DFT results

TiN2 (space group I4/mcm) by r2SCAN => volume per atom 8.2 A^3/atom
ScSCl (space group No. 59) by r2SCAN+rVV10 => volume per atom 22.9 A^3/atom
LiIO₂F₂ (space group No. 52) by r2SCAN => volume per atom 13.5 A^3/atom
τ-MnAl (space group P4/mmm) by r2SCAN => volume per atom 13.9 A^3/atom